{"compound": "ZnInGaO4", "space_group": "#160", "system": "Al_{Zn}, ordered model, charge +1", "method": "HSE06 (partly with r2SCAN force constants) + T-matrix", "remark": "not checked against measurements; the defect's scattering is probably a little low; a charged defect's resonance can depend on the cell's size; the real, disordered material conducts heat much less well", "lowest phonon scattering resonance frequency (sharp or broad) from phase-shift analysis [THz]": 4.5}
{"compound": "amorphous InGaZnO_x (In/Ga/Zn molar ratio 3/2/1)", "system": "O atom (bonded to 1 In and 2 Ga; to 2 In and 2 Ga without the defect; 2.35 Å from the defect) at an O vacancy (charge +2; the missing O was bonded to 1 In and 2 Ga; nearest metals Ga at 1.9 Å, Ga at 2.1 Å, In at 2.1 Å, In at 3.3 Å and Ga at 3.5 Å)", "method": "LAK on r2SCAN geometries", "remark": "such values missed their lab check; a learned potential made the glass; includes a lasting rearrangement of the glass", "¹⁷O NMR quadrupolar coupling parameter C_Q [MHz]": 4.51}
{"compound": "TiO2", "space_group": "#136", "system": "rutile-type structure, in shear on (110) along [001], other stresses relaxed", "method": "DFT-PBEsol", "remark": "the same calculation in r2SCAN missed its lab check; in r2SCAN an instability sets in before the peak", "ideal shear strength τ_max (first peak of true stress vs. strain) [GPa]": 21.5}
{"compound": "aqueous oxidation of the Si-B bond of SiH2(OH)-BH3⁻ (a cluster model of boron-doped silicon) by H2O2 with NH3", "system": "3 further explicit waters, etchant at 1 mol/L, its parts already together, an alternative to the lowest path found, multistep oxidation", "method": "LC-ωPBE-D3(BJ)/SMD//B3LYP-D4", "remark": "this method missed its lab check", "effective activation Gibbs energy at 25 °C (maximum rise above the lowest preceding minimum, reactants included) [kJ mol⁻¹]": 132.5}
{"compound": "fluorinated m-HfO2(001) [7.6 bridging F nm⁻², 3.8 O nm⁻² → 2 F each]", "system": "reaction O(surface) + F2(g) → 2 F(surface) + 1/2 O2(g), 1.05 nm² cell", "method": "HSE06//r2SCAN+rVV10", "remark": "not checked against measurements; the starting surface has a lower form", "mean reaction energy between zero coverage and this coverage [eV]": -4.78}
{"compound": "H-terminated Si(001)-(2×1) under +3.0% biaxial strain", "system": "neutral N atom on Si's site, 2.51 nm² cell", "method": "rev-vdW-DF2//r2SCAN+rVV10", "remark": "r2SCAN+rVV10 missed its lab check", "segregation energy from the ninth atomic layer to the top atomic layer, with that site's H released to the gas as ½ H2, negative if favourable [eV]": -1.27}
{"compound": "the aqueous conversion of [Ti(C2O4)2(OH)(H2O)]⁻ (distorted octahedral, singlet, ligand bound by 4 carboxyl O) to [Ti(C2O4)2(OH)(H2O)2]⁻ (pentagonal bipyramidal, singlet, ligand bound by 4 carboxyl O)", "system": "balanced by liquid water; ligand, in any protonation state: oxalate", "method": "ωB97M-V/SMD//B3LYP-D4 with no outer waters", "remark": "not checked against measurements", "standard Gibbs energy change (ΔG°, 25 °C) [kJ mol⁻¹]": 21.9}
{"compound": "interstitial H near the interface of SiO2 on Si0.5Ge0.5(001) strained to Si", "system": "8.6 Å into the Si0.5Ge0.5 from interface 1, bonded to 1 Ge + 1 Si at charge +1, bonded to 1 Si at charge -1", "method": "TASK", "remark": "one site in one model; shallow levels aren't counted; includes a wider rearrangement of the stack", "preferred charge state in the p-type limit (Fermi level at the Si0.5Ge0.5 VBM) [e]": 1, "favored charge state under n-type-limit conditions, E_F = E_C of Si0.5Ge0.5 [e]": -1}
{"compound": "reaction MoH2Cp2* → MoH2(cyclo[CCHCHCHCH])(Cp)* + H* on Mo(110) precovered with 10.3 CO per nm²", "system": "1.75 nm² cell", "method": "harmonic transition-state theory on RPBE//rev-vdW-DF2", "remark": "an adsorbate's ring lies on the surface, and has nearly left its metal; an adsorbed state may be short-lived; the barrier may be far too high, as the path may not begin at the reactant's lowest pose; may be too fast, as any rise to the separated fragments isn't counted; the reactant is unbound in this method, so this means little", "log10(k_f/s⁻¹) at 200 °C": 6.5, "log10(k_f/s⁻¹) at 300 °C": 7.8, "log10(k_f/s⁻¹) at 400 °C": 8.7}
{"compound": "In-Zn-O in the amorphous phase (In:Zn at. ratio 1:2)", "system": "Zn atom (neighbours O at 1.88, 1.98 and 2.01 Å; H at 1.68 Å; nearest metal Zn at 2.88 Å; 1.68 Å from the defect) at an O vacancy with two H 4.1 and 4.2 Å away (charge 0; as two H on metals; the missing O was bonded to 4 In; the metals nearest to the vacant site are In at 2.3 Å, In at 2.6 Å, In at 2.6 Å, In at 2.8 Å and Zn at 3.0 Å)", "method": "HSE06 ΔSCF on r2SCAN geometries", "remark": "not checked against measurements; a learned potential made the glass", "Zn 2p core-level shift (CLS) from the mean Zn binding energy in the pristine film [eV]": -0.01}
{"compound": "rutile GeO2 (P42/mnm) with a 6.25% W fraction on the Ge sublattice (2.2×10²¹ cm⁻³)", "system": "periodic array of neutral dopants, at the undoped r2SCAN lattice, site symmetry mmm, no spin-orbit coupling", "method": "DFT (r2SCAN)", "remark": "the same calculation in HSE06 missed its lab check; another form is close in energy, and other methods may prefer it; dopant states pin the Fermi level, so the carrier count is an estimate", "optical effective mass along the c axis (undoped host, rigid bands, same electron concentration) [m_0]": 0.247, "m*_opt ⊥ c (undoped host, rigid bands, same n) [m_0]": 0.311}
{"compound": "Ga-Zn-O in the amorphous phase (Ga:Zn at. ratio 1:1)", "system": "Zn atom (with a share of the trapped electrons; neighbours O at 1.95 and 2.10 Å; nearest metal Zn at 2.48 Å; 1.43 Å from the defect) at an O vacancy (charge 0; the missing O was bonded to 1 Ga and 3 Zn; nearest metals Zn at 1.4 Å, Zn at 1.8 Å, Zn at 2.1 Å, Ga at 2.2 Å and Ga at 3.5 Å)", "method": "DFT (r2SCAN)", "remark": "not checked against measurements; a learned potential made the glass; with the core hole its sign may differ", "initial-state ΔBE(Zn 1s) vs. the Zn mean in the defect-free film [eV]": 0.99, "initial-state contribution to the Zn 1s binding energy shift, referenced to the same atom with no defect present [eV]": 0.83}
{"compound": "alpha-Al2O3", "space_group": "R-3c", "system": "Ca on Al's site next to Ca on Al's site, in its lowest form at each charge", "method": "hybrid DFT (HSE06)", "remark": "the pair may not be bound; not checked against measurements", "change in defect formation energy at -1.5% volumetric strain under hydrostatic deformation, charge state -2, Fermi level at the VBM [meV]": 617, "change in defect formation energy at +1.5% volumetric strain under hydrostatic deformation, charge state -2, Fermi level at the VBM [meV]": -607, "E_form(ε_biax = -2%) − E_form(ε_biax = 0), (001) plane, q = -2, E_F = E_V [meV]": 1500, "E_form(ε_biax = +2%) − E_form(ε_biax = 0), (001) plane, q = -2, E_F = E_V [meV]": -1886, "strain-induced shift in formation energy for the lowest-energy defect orientation, uniaxial stress along [100], -1% strain, q = -2, E_F = E_VBM [meV]": 234, "strain-induced shift in formation energy for the lowest-energy defect orientation, uniaxial stress along [100], +1% strain, q = -2, E_F = E_VBM [meV]": -360}
{"compound": "slab model of the orthorhombic Pca21 ZrO2 (111) surface (free-standing, 6 cation layers)", "system": "polar axis c, 1×2 cell, with 2 × (OH⁻ added on the positive face and H⁺ added on the negative face), doped with 2 Y for Zr and 1 O vacancy per 92 Å² cell, dopants in the middle layers", "method": "PBEsol on r2SCAN+rVV10 geometries", "remark": "not checked against measurements; sensitive to the arrangement of H; its sign can depend on which middle layer the dopants took", "change in vacuum-level offset upon doping (positive-polarization face minus negative-polarization face) [eV]": -0.33}
{"compound": "Mg-doped Σ9 (114)[1-10] symmetric tilt grain boundary of fcc Rh", "system": "one solute atom per 1.23 nm²", "method": "RPBE", "remark": "only its sign in r2SCAN was checked against measurements; the fracture surfaces are metastable", "Rice-Wang change in work of separation per solute atom, solute at its most stable site on either fracture surface (negative if embrittling) [eV]": -0.20}
{"compound": "zincblende ZnS", "space_group": "#216", "system": "Cr_{Zn}, net spin 3 μB at charge +1 and 4 μB at charge 0", "method": "DD-r2SCAN", "remark": "such barriers missed their lab check, and real ones can be far lower", "Marcus hole-capture barrier, q = 0 [eV]": 0.18}